DFT results

| Compound | Space group | Case | Theory | Remark | Result |
|---|---|---|---|---|---|
| TaNiSi | F$\bar{4}$3m | at the lattice parameters of HfNiSi | DFT-PBEsol | - | average nearest-neighbor distance ⟨d$_{NN}$⟩ 2.477 angstrom; avg. NN distance at the Ta site (4 neighbors) 2.477 angstrom |
| Al$_{4}$PSb$_{3}$ | R3m | at the lattice parameters of Al$_{4}$PAs$_{3}$ | DFT-r2SCAN | - | average nearest-neighbor distance ⟨d$_{NN}$⟩ 2.403 angstrom; avg. NN distance at the Sb site (4 neighbors) 2.480 angstrom |
| MgNiSb | F$\bar{4}$3m | at the lattice parameters of MgPdSb | DFT-PBEsol | - | average nearest-neighbor distance ⟨d$_{NN}$⟩ 2.714 angstrom; avg. NN distance at the Ni site (8 neighbors) 2.714 angstrom |
| TiCu2Al | P2/m | on the lattice of NiCu2Al | DFT-PBEsol | - | average nearest-neighbor distance ⟨d$_{NN}$⟩ 2.480 angstrom; avg. NN distance at the Ti site (12 neighbors) 2.554 angstrom |
| indium monoselenide | Fm$\bar{3}$m | at the lattice parameters of InTe | DFT-PBEsol | - | average nearest-neighbor distance ⟨d$_{NN}$⟩ 3.080 angstrom; avg. NN distance at the Se site (6 neighbors) 3.080 angstrom |
| TiAlN2 | P4/nmm | on the lattice of ScAlN2 | DFT-r2SCAN | - | average nearest-neighbor distance ⟨d$_{NN}$⟩ 2.057 angstrom; avg. NN distance at the Ti site (6 neighbors) 2.187 angstrom |
| BaScGeH | P3m1 | at the lattice parameters of BaAlGeH | DFT-PBEsol | - | average nearest-neighbor distance ⟨d$_{NN}$⟩ 2.261 angstrom; average distance from the Sc site to the atoms in its nearest-neighbour shell 1.983 angstrom |
| half-Heusler ScNiSb | - | +2.25% biaxial strain in (001), no Poisson relaxation | DFT-PBEsol | - | average nearest-neighbor distance ⟨d$_{NN}$⟩ 2.653 angstrom; shortest Ni–neighbor distance in the first coordination shell 2.653 angstrom; first-shell Ni bond distance (max.) 2.653 angstrom |
| CaCu5 | P6/mmm | on the lattice of YCu5 | DFT-PBEsol | - | average nearest-neighbor distance ⟨d$_{NN}$⟩ 2.534 angstrom; avg. NN distance at the Ca site (18 neighbors) 3.083 angstrom |
| rubidium iodide | Pm$\bar{3}$m | at the lattice parameters of CsI | DFT-r2SCAN | - | average nearest-neighbor distance ⟨d$_{NN}$⟩ 3.995 angstrom; avg. NN distance at the Rb site (8 neighbors) 3.995 angstrom |
| Nb$_{2}$ZrC | P6$_{3}$/mmc | at the lattice parameters of Nb$_{2}$InC | DFT-PBEsol | - | average nearest-neighbor distance ⟨d$_{NN}$⟩ 2.386 angstrom; avg. NN distance at the Zr site (12 neighbors) 3.083 angstrom |
| ZnIn$_{2}$ | Fm$\bar{3}$m | at the lattice parameters of AuIn$_{2}$ | DFT-PBEsol | - | average nearest-neighbor distance ⟨d$_{NN}$⟩ 2.834 angstrom; avg. NN distance at the Zn site (8 neighbors) 2.834 angstrom |
| GaSbBP$_{3}$ | P3m1 | at the lattice parameters of GaAlBP$_{3}$ | DFT-PBEsol | - | average nearest-neighbor distance ⟨d$_{NN}$⟩ 2.133 angstrom; avg. NN distance at the Sb site (4 neighbors) 2.533 angstrom |
| ScZn | Fd-3m | on the lattice of LiZn | DFT-PBEsol | - | average nearest-neighbor distance ⟨d$_{NN}$⟩ 2.624 angstrom; avg. NN distance at the Sc site (8 neighbors) 2.624 angstrom |
| TiRu | Pm$\bar{3}$m | at the lattice parameters of VRu | DFT-PBEsol | - | average nearest-neighbor distance ⟨d$_{NN}$⟩ 2.573 angstrom; avg. NN distance at the Ti site (8 neighbors) 2.573 angstrom |
| silver perrhenate | I4$_{1}$/a | at the lattice parameters of NaReO$_{4}$ | DFT-r2SCAN | doubtful | average nearest-neighbor distance ⟨d$_{NN}$⟩ 1.875 angstrom |
| rock salt hafnium nitride | Fm$\bar{3}$m | uniaxial [001] strain of +3%, laterally clamped | DFT-PBEsol | - | average nearest-neighbor distance ⟨d$_{NN}$⟩ 2.251 angstrom; shortest N–neighbor distance in the first coordination shell 2.251 angstrom; first-shell N bond distance (max.) 2.318 angstrom |
| Ti$_{3}$BPb | Pm$\bar{3}$m | at the lattice parameters of Sc$_{3}$BPb | DFT-PBEsol | - | average nearest-neighbor distance ⟨d$_{NN}$⟩ 2.507 angstrom; avg. NN distance at the Ti site (2 neighbors) 2.315 angstrom |
| Mo$_{3}$NbN$_{4}$ | P4/mmm | at the lattice parameters of Ti$_{3}$NbN$_{4}$ | DFT-r2SCAN | - | average nearest-neighbor distance ⟨d$_{NN}$⟩ 2.127 angstrom; avg. NN distance at the Mo site (6 neighbors) 2.139 angstrom |
| zinc blende gallium phosphide | - | +1.6% biaxial strain in (001), no Poisson relaxation | DFT-PBEsol | - | average nearest-neighbor distance ⟨d$_{NN}$⟩ 2.379 angstrom; shortest Ga–neighbor distance in the first coordination shell 2.379 angstrom; first-shell Ga bond distance (max.) 2.379 angstrom |
| TiMoCu$_{2}$ | P$\bar{6}$m2 | at the lattice parameters of TiTaCu$_{2}$ | DFT-r2SCAN | - | average nearest-neighbor distance ⟨d$_{NN}$⟩ 2.743 angstrom; avg. NN distance at the Mo site (12 neighbors) 2.749 angstrom |
| hexagonal silver oxide | P$\bar{3}$m1 | at the lattice parameters of Ag$_{2}$F | DFT-PBEsol | - | average nearest-neighbor distance ⟨d$_{NN}$⟩ 2.354 angstrom; avg. NN distance at the O site (6 neighbors) 2.354 angstrom |
| Ni2Si | I4/mmm | on the lattice of Pt2Si | DFT-PBEsol | - | average nearest-neighbor distance ⟨d$_{NN}$⟩ 2.464 angstrom; avg. NN distance at the Ni site (10 neighbors) 2.691 angstrom |
| nickel monosilicide | Pnma | at the lattice parameters of PtSi | DFT-PBEsol | - | average nearest-neighbor distance ⟨d$_{NN}$⟩ 2.387 angstrom; avg. NN distance at the Ni site (10 neighbors) 2.666 angstrom |